e + Mo(CO)3(NH3) → CO + Mo(CO)2(NH3)+ + 2e (dissociative ionization, gas phase)
functional: B2GP-PLYP-D3(BJ)//ωB97X-D3(BJ)
remark: not checked against measurements; a ground state's spin is unsure
thermochemical threshold at 0 K: 9.33 eV

otherwise uncovered (10-10) surface of AlN, reaction C2H5* + H* → C2H6(g) (recombinative desorption) at two bonded surface atoms (Al-C2H5 and N-H), periodic surface cell, 1.23 nm²
functional: HSE06-D3(BJ)//r2SCAN+rVV10
remark: not checked against measurements
ΔE to the non-interacting products (reaction energy): 1.75 eV
pre-desorption reaction energy (to adsorbed products): 1.16 eV
product desorption energy: 0.59 eV

bare α-Al2O3(0001), Ge atom (in Cl3Ge; bonded to 3 Cl, and to O of the surface) of reacted GeCl4 (split into Cl3Ge (on Al and O) and Cl (on Al)), coverage 0.73 per nm²
functional: HSE06 ΔSCF on r2SCAN+rVV10 geometries
remark: not checked against measurements; a 3p hole stands in for the 3d one; other products may be lower; less sure, as electrons probably drifted into a level that the hole pulls down
shift in Ge 3d5/2 core ionisation energy relative to germanium attached to 4 Cl in GeCl4 gas: -1.26 eV

gaseous CBr, name: bromomethylidyne radical
functional: ωB97M-V//ωB97X-D3(BJ)
adiabatic IE: 8.68 eV

gas-phase fragmentation of the CoCl2(C2H4)⁻ anion to Cl⁻ and neutral CoCl(C2H4)
functional: ωB97M-V//ωB97X-D3(BJ)
remark: not checked against measurements
reaction energy for dissociation at 0 K: 1.93 eV

perovskite modification of CaHfO3, pseudomorphic (111) layer, equibiaxial strain 0%, crystal symmetry P21/c
functional: DFT-PBEsol
remark: not checked against measurements
elastic strain energy relative to the stress-free state: 11.0 meV per formula unit
average in-plane normal stress (positive in tension): 1.6 GPa

clean TiN(100), C atom (bonded to 3 H and C) of intact adsorbed EtI, adsorbed at a surface density of 0.86 × 10¹⁴ per cm²
functional: PBEsol ΔSCF on r2SCAN+rVV10 geometries
remark: not checked against measurements
core-level C 1s binding-energy shift (relative to C bonded to 3 H and C in gaseous EtI, after adding the adsorbate-free surface's work function): -2.09 eV

clean NiSi(010) (Pnma setting, b the shortest axis), Si atom (bonded to 4 Br) of intact adsorbed SiBr4, adsorbed at a surface density of 0.89 × 10¹⁴ per cm²
functional: PBEsol ΔSCF on r2SCAN+rVV10 geometries
remark: not checked against measurements; the thin slab distorts; the surface is metastable, as it has a lower form; at best metastable, as a reacted form is lower
XPS chemical shift of Si 2p3/2 vs. Si bonded to 4 Br in SiBr4(g) (adsorbate-free surface work function added): -2.21 eV

process IrH(PF3)4(gas) + 9/2 O3(gas) → Ir(solid) + 4 POF3(gas) + 9/2 O2(gas) + 1/2 H2O(gas)
functional: optB88-vdW//rev-vdW-DF2
remark: this method missed its lab check, putting depositions too far uphill
reaction energy from total electronic energies: -16.40 eV
reaction free energy ΔG(T = 200 °C, p_i = 1 bar for each gas): -18.59 eV
reaction free energy ΔG(T = 300 °C, p_i = 1 bar for each gas): -19.06 eV
reaction free energy ΔG(T = 400 °C, p_i = 1 bar for each gas): -19.51 eV

gaseous SiH2F(NsBu2), name: (di-sec-butylamino)fluorosilane
functional: ωB97M-V//ωB97X-D3(BJ)
N 2p contribution to the orbital from which the electron is removed in vertical ionisation: 67 %
C 2p contribution to the orbital from which the electron is removed in vertical ionisation: 18 %
Si 3p contribution to the orbital from which the electron is removed in vertical ionisation: 4 %
r_rms of the orbital vacated on vertical ionisation: 1.7 angstrom

an O vacancy near the interface of SiO2 on the polar faces of GaN, 5.9 Å into the amorphous SiO2 from interface 2, the N face, (000-1), of GaN against SiO2, at a site bonded to 2 Si
functional: TASK
remark: one site in one model; a metastable level in HSE06; includes a wider rearrangement of the stack; not converged with the cell's size; the same calculation in HSE06 missed its lab check
+2/+1 trap level above the GaN valence band edge: 2.34 eV
+1/0 trap level above the GaN valence band edge: 2.10 eV

NiAl [Pm-3m], free-standing 0.74 nm thick (111) film, 9 atomic layers, both faces Al-terminated, with 7.1 N atoms/nm² adsorbed in an ordered layer on the top face, 300 K, current along [10-1]
functional: RPBE on rescaled r2SCAN geometries
remark: not checked against measurements
conductance per unit width in the ballistic limit (Fermi energy shifted by -0.2 eV): 3.34 G₀/nm
conductance per unit width in the ballistic limit (Fermi energy shifted by -0.1 eV): 4.31 G₀/nm
conductance per unit width in the ballistic limit (Fermi energy shifted by +0.1 eV): 4.62 G₀/nm
conductance per unit width in the ballistic limit (Fermi energy shifted by +0.2 eV): 4.39 G₀/nm